At the r2SCAN+rVV10 level, ilmenite ZnSnO₃ shows an electrons' distance to the next band at their edge of 4.06 eV, a holes' least distance to the next band, among the states near their edge of 0.00 eV, a hole mass in the lightest direction of 2.24 mₑ, a hole mass in the heaviest direction of 4.59 mₑ, a distance from the holes' edge to the other spin's of 0.00 eV and a holes' distance to the next band at their edge of 0.37 eV.

At the r2SCAN+rVV10 level, AgI (F-43m) shows an electrons' distance to the next band at their edge of 4.54 eV, a holes' least distance to the next band, among the states near their edge of 0.00 eV, a hole mass in the lightest direction of 0.82 mₑ, a hole mass in the heaviest direction of 0.82 mₑ, a distance from the holes' edge to the other spin's of 0.00 eV and a holes' distance to the next band at their edge of 0.00 eV.

According to r2SCAN+rVV10, CsHg(NO₃)Br₂ (P6₃/mmc, no. 194) has an electrons' distance to the next band at their edge of 0.24 eV, a holes' least distance to the next band, among the states near their edge of 0.00 eV, a hole mass in the lightest direction of 49.86 mₑ, a distance from the holes' edge to the other spin's of 0.00 eV and a holes' distance to the next band at their edge of 0.00 eV.

According to r2SCAN+rVV10, sodium tungsten oxide (Na₂WO₄) (Fd3̄m, no. 227) has an electrons' distance to the next band at their edge of 0.13 eV, a holes' least distance to the next band, among the states near their edge of 0.00 eV, a hole mass in the lightest direction of 6.86 mₑ, a hole mass in the heaviest direction of 6.86 mₑ, a distance from the holes' edge to the other spin's of 0.00 eV and a holes' distance to the next band at their edge of 0.00 eV.

According to r²SCAN, CIPS (CuInP2S6) (Cc) has an electrons' distance to the next band at their edge of 0.39 eV, a holes' least distance to the next band, among the states near their edge of 0.00 eV, a hole mass in the lightest direction of 0.71 mₑ, a distance from the holes' edge to the other spin's of 0.00 eV and a holes' distance to the next band at their edge of 0.00 eV.

At the r²SCAN level, Ga₂GeO₅ (Pnnm, no. 58) shows an electrons' distance to the next band at their edge of 2.97 eV, a holes' least distance to the next band, among the states near their edge of 0.00 eV, a hole mass in the lightest direction of 3.01 mₑ, a hole mass in the heaviest direction of 17.41 mₑ, a distance from the holes' edge to the other spin's of 0.00 eV and a holes' distance to the next band at their edge of 0.16 eV.

At the r²SCAN level, Al₄SiC₄ (P6₃mc, no. 186) shows an electrons' distance to the next band at their edge of 0.27 eV, a holes' least distance to the next band, among the states near their edge of 0.00 eV, a hole mass in the lightest direction of 1.70 mₑ, a hole mass in the heaviest direction of 21.38 mₑ, a distance from the holes' edge to the other spin's of 0.00 eV and a holes' distance to the next band at their edge of 0.00 eV.

At the r2SCAN+rVV10 level, holmium vanadium oxide (HoVO₃) (Pnma, no. 62) shows an electrons' distance to the next band at their edge of 0.02 eV, a holes' least distance to the next band, among the states near their edge of 0.00 eV, a hole mass in the lightest direction of 4.83 mₑ, a hole mass in the heaviest direction of 18.27 mₑ and a holes' distance to the next band at their edge of 0.07 eV.

According to r²SCAN, MgSn(BO₃)₂ (R3̄, no. 148) has an electrons' distance to the next band at their edge of 2.78 eV, a holes' least distance to the next band, among the states near their edge of 0.00 eV, a hole mass in the lightest direction of 2.52 mₑ, a hole mass in the heaviest direction of 11.9 mₑ, a distance from the holes' edge to the other spin's of 0.00 eV and a holes' distance to the next band at their edge of 0.19 eV.

According to r²SCAN, CaTi2SnO6 (Amm2) has an electrons' distance to the next band at their edge of 1.27 eV, a holes' least distance to the next band, among the states near their edge of 1.61 eV, a hole mass in the lightest direction of 0.57 mₑ, a hole mass in the heaviest direction of 3.33 mₑ, a distance from the holes' edge to the other spin's of 0.00 eV and a holes' distance to the next band at their edge of 1.70 eV.

At the r2SCAN+rVV10 level, strontium gallium oxide (Sr₃Ga₂O₆) (P2₁, no. 4) shows an electrons' distance to the next band at their edge of 1.87 eV, a holes' least distance to the next band, among the states near their edge of 0.00 eV, a hole mass in the lightest direction of 7.97 mₑ, a distance from the holes' edge to the other spin's of 0.00 eV and a holes' distance to the next band at their edge of 0.12 eV.

According to r2SCAN+rVV10, Ba₂MgSi₂O₇ (P4̄2₁m, no. 113) has an electrons' distance to the next band at their edge of 1.04 eV, a holes' least distance to the next band, among the states near their edge of 0.00 eV, a hole mass in the lightest direction of 4.56 mₑ, a hole mass in the heaviest direction of 18.09 mₑ, a distance from the holes' edge to the other spin's of 0.00 eV and a holes' distance to the next band at their edge of 0.01 eV.